{"formula": "SrLaPd4Ge4", "sg": "P4/mmm", "case": "1 + 1 superlattice", "xc": "r2SCAN meta-GGA", "ρ [g/cm³]": 7.953, "mean nearest-neighbor separation [angstrom]": 2.695, "cell parameter a [angstrom]": 4.385, "c lattice constant [angstrom]": 10.23, "mean interatomic distance between lanthanum and its 16 nearest neighbouring atoms [angstrom]": 3.356, "mean interatomic distance between strontium and its 16 nearest neighbouring atoms [angstrom]": 3.373}
{"formula": "BInP₂", "sg": "P4̄m2, No. 115", "xc": "DFT (PBE)", "ρ [g/cm³]": 4.309, "mean nearest-neighbor separation [angstrom]": 2.188, "cell parameter a [angstrom]": 3.593, "c lattice constant [angstrom]": 5.598, "mean interatomic distance between boron and its 4 nearest neighbouring atoms [angstrom]": 2.083}
{"formula": "Ti₂CoRuPt₂Cu₂", "sg": "Pmmm, No. 47", "case": "m/n superlattice, m = 2, n = 2", "xc": "DFT (PBEsol)", "ρ [g/cm³]": 12.25, "mean nearest-neighbor separation [angstrom]": 2.579, "cell parameter a [angstrom]": 3.538, "lattice constant b [angstrom]": 3.751, "c lattice constant [angstrom]": 15.79, "mean interatomic distance between cobalt and its 12 nearest neighbouring atoms [angstrom]": 2.622}
{"formula": "Pd₂NiPtGe₄", "sg": "Pm, No. 6", "case": "m/n superlattice, m = 2, n = 2", "xc": "DFT (PBEsol)", "ρ [g/cm³]": 10.30, "mean nearest-neighbor separation [angstrom]": 2.438, "cell parameter a [angstrom]": 6.086, "lattice constant b [angstrom]": 3.575, "c lattice constant [angstrom]": 11.22, "conventional-cell β [deg]": 90.06}